DFT results

SiH4 adsorbed on fluorinated rutile GeO2(110), with 5.6 terminal F and 5.6 bridging F per nm², coverage 0.93 per nm², intact / r²SCAN+rVV10 (remark: not checked against measurements; depends on the slab's thickness) / adsorption energy E_ads (negative = exothermic): -0.19 eV
W(110) with adsorbed SiBr₃CH₃ / RPBE//rev-vdW-DF2 (remark: the same calculation in rev-vdW-DF2 missed its lab check) / E_ads (negative if bound): 0.39 eV / E_f (vs. CH₄(g), SiH₄(g), HBr(g), H₂(g)): -1.47 eV
Ti(OiPr)4 adsorbed on amorphous HfO2 with 6.7 OH per nm², coverage 0.42 per nm², intact / rev-vdW-DF2//r²SCAN+rVV10 (remark: not checked against measurements; one small patch, and a learned potential made the glass) / adsorption energy E_ads (negative = exothermic): -1.99 eV
H₂ adsorbed on CH₂CHCH₂-precovered Mo(110) with 2.7 CH₂CHCH₂ per nm², 1.12 nm² cell / RPBE//rev-vdW-DF2 (remark: the same calculation in rev-vdW-DF2 missed its lab check on clean surfaces) / E_ads (negative if bound): -0.17 eV
HfCl4 adsorbed on β-Si3N4(0001) with 6.0 OH and 6.0 NH per nm², coverage 0.67 per nm², intact / rev-vdW-DF2//r²SCAN+rVV10 (remark: not checked against measurements; the surface is metastable, as it has a lower form; a bond of the surface opens) / adsorption energy E_ads (negative = exothermic): -1.21 eV
C₂H₆(ads) on TiSi₂(021) (C49 structure, Si termination, a < c < b) / RPBE//rev-vdW-DF2 (remark: the same calculation in rev-vdW-DF2 missed its lab check) / E_ads (negative if bound): 0.10 eV / formation energy relative to CH₄(g) and H₂(g): 0.92 eV
CH3F adsorbed on TiN(111), with a full layer of NH in the places of the next N, coverage 1.08 per nm², intact / vdW-DF2 (remark: not checked against measurements; an idealized termination) / adsorption energy E_ads (negative = exothermic): -0.20 eV
ZnCl₂ adsorbed on the hydroxylated (0001) surface of α-Al₂O₃, with 15.3 bridging OH groups per nm², coverage 0.73 per nm², intact / ωB97M-V//r²SCAN+rVV10 (remark: not checked against measurements) / adsorption energy E_ads (negative = exothermic): -1.84 eV
HNEt2 adsorbed on α-cristobalite SiO2(101) with 4.9 single silanols per nm², coverage 0.61 per nm², intact / RPBE-D3//r²SCAN+rVV10 (remark: the same calculation in r2SCAN+rVV10 missed its lab check; at best metastable, as a reacted form is lower in r2SCAN+rVV10) / adsorption energy E_ads (negative = exothermic): -0.95 eV
H2 adsorbed on Co/Si-terminated CoSi(100) / r²SCAN+rVV10//rev-vdW-DF2 (remark: the same calculation in rev-vdW-DF2 missed its lab check; the slab's lower magnetic state isn't used) / E_ads (negative if bound): -0.83 eV
ZrCl₄ on 1 ML H-capped 4H-SiC(0001) (one H atop each top Si), coverage 1.02 per nm², intact / HSE06-D3//r²SCAN+rVV10 (remark: not checked against measurements) / adsorption energy E_ads (negative = exothermic): -0.54 eV
Br2 adsorbed on hydroxylated monoclinic ZrO2(-111), with 4.5 bridging OH per nm², coverage 0.75 per nm², intact / r²SCAN+rVV10 (remark: not checked against measurements; a bond of the surface opens) / adsorption energy E_ads (negative = exothermic): -0.87 eV
CH₃C(CH₃)O on Al-terminated γ-TiAl(110) / RPBE//rev-vdW-DF2 (remark: the same calculation in rev-vdW-DF2 missed its lab check) / E_ads (negative if bound): -0.31 eV / ΔE_f (vs. CH₄(g), H₂O(g), H₂(g)): 2.87 eV
CH₃CH(CH₃)NCH₂ on the mixed aluminum/cobalt-terminated CoAl (110) surface / RPBE//rev-vdW-DF2 (remark: the same calculation in rev-vdW-DF2 missed its lab check) / E_ads (negative if bound): -0.81 eV / ΔE_f (vs. CH₄(g), NH₃(g), H₂(g)): 3.93 eV
Hdmap adsorbed on Ni/Si-terminated NiSi(010) (axes b < a < c), Hdmap: 1-dimethylamino-2-propanol / r²SCAN+rVV10//rev-vdW-DF2 (remark: the same calculation in rev-vdW-DF2 missed its lab check) / E_ads (negative if bound): -1.66 eV / E_f (vs. CH₄(g), H₂O(g), NH₃(g), H₂(g)): 3.42 eV
tBuNH2 adsorbed on bare Si(100), with buckled dimers (p(2×2)), coverage 0.85 per nm², intact / ωB97M-V//r²SCAN+rVV10 (remark: the same calculation in r2SCAN+rVV10 missed its lab check) / adsorption energy E_ads (negative = exothermic): -2.03 eV
Al(CH3CH(CH2)CH3)3 adsorbed on Al/Ni-terminated NiAl(110) precovered with 12.2 Al per nm², 1.64 nm² cell / optB88-vdW//rev-vdW-DF2 (remark: the same calculation in rev-vdW-DF2 missed its lab check on clean surfaces) / E_ads (negative if bound): -1.28 eV
NH₂ adsorbed on the clean GaAs(110) surface, coverage 0.74 per nm², intact / rev-vdW-DF2//r²SCAN+rVV10 (remark: the same calculation in r2SCAN+rVV10 missed its lab check) / adsorption energy E_ads (negative = exothermic): -1.92 eV
trifluoroacetylacetone (enol) adsorbed on bare Cu(111), coverage 1.14 per nm², intact / vdW-DF2 (remark: the same calculation in r2SCAN+rVV10 missed its lab check) / adsorption energy E_ads (negative = exothermic): -0.52 eV
W(CO)6 adsorbed on bare Cu2O(111), coverage 0.81 per nm², intact / RPBE-D3//r²SCAN+rVV10 (remark: not checked against measurements; the surface is metastable, as it has a lower form; a bond of the surface opens) / adsorption energy E_ads (negative = exothermic): -0.83 eV
Hf(NMe2)4 adsorbed on hydroxylated wurtzite ZnO(0001), with 5.6 bridging OH per nm², coverage 0.92 per nm², intact / RPBE-D3//r²SCAN+rVV10 (remark: not checked against measurements; the slab has an unscreened polarization field; a bond of the surface opens) / adsorption energy E_ads (negative = exothermic): -3.31 eV
WOF₂ adspecies on the Si termination of tetragonal WSi₂(112) / r²SCAN+rVV10//rev-vdW-DF2 (remark: the same calculation in rev-vdW-DF2 missed its lab check; some starts fell apart, so it may be short-lived) / E_ads (negative if bound): -3.89 eV / formation energy referenced to solid W and gas-phase HF, H₂O and H₂: -2.25 eV
C₂H₄/amorphous InGaZnO₄ adsorption system with a bare substrate, coverage 0.86 per nm², intact / rev-vdW-DF2//r²SCAN+rVV10 (remark: not checked against measurements; one small patch, and a learned potential made the glass; a bond of the surface opens) / adsorption energy E_ads (negative = exothermic): -1.18 eV
ZnEt2 adsorbed on a free monolayer of MoS2, coverage 0.72 per nm², intact / RPBE-D3//r²SCAN+rVV10 (remark: not checked against measurements) / adsorption energy E_ads (negative = exothermic): -0.61 eV
HN(CH3)2 adsorbed on Rh(111) / rev-vdW-DF2 (remark: this method missed its lab check) / E_ads (negative if bound): -1.40 eV / ΔE_f (vs. CH₄(g), NH₃(g), H₂(g)): 0.49 eV
octafluorocyclobutane adsorbed on bare rutile TiO2(110), coverage 0.87 per nm², intact / r²SCAN+rVV10 (remark: not checked against measurements; depends on the slab's thickness) / adsorption energy E_ads (negative = exothermic): -0.65 eV
TaF5 adsorbed on bare Ge(100), with buckled dimers (p(2×2)), coverage 0.78 per nm², intact / rev-vdW-DF2//r²SCAN+rVV10 (remark: the same calculation in r2SCAN+rVV10 missed its lab check; counts from the monomer, though the vapour can be largely dimers) / adsorption energy E_ads (negative = exothermic): -0.79 eV
adsorbed CO₂ on the Si-terminated (011) facet of PtSi (axes chosen so that b < a < c) / rev-vdW-DF2 (remark: this method missed its lab check) / E_ads (negative if bound): -0.49 eV / ΔE_f (vs. H₂O(g), CH₄(g), H₂(g)): 1.49 eV
NO on the bare ruthenium (0001) surface, coverage 0.99 per nm², intact / vdW-DF2 (remark: the same calculation in r2SCAN+rVV10 missed its lab check) / adsorption energy E_ads (negative = exothermic): -2.25 eV
Me2AlCl on bare TiC(100), coverage 0.82 per nm², intact / vdW-DF2 (remark: the same calculation in r2SCAN+rVV10 missed its lab check; counts from the monomer, though the vapour can be largely dimers) / adsorption energy E_ads (negative = exothermic): -1.33 eV
atomic H adsorbed on Co(0001), with a full layer of H in fcc hollows, coverage 1.19 per nm² / rev-vdW-DF2 (remark: not checked against measurements) / adsorption energy E_ads (negative = exothermic): -2.15 eV / adsorption energy relative to ½ H₂: 0.28 eV
Si(OEt)4 adsorbed on bare Ir(111), coverage 0.98 per nm², intact / vdW-DF2 (remark: the same calculation in r2SCAN+rVV10 missed its lab check) / adsorption energy E_ads (negative = exothermic): -0.95 eV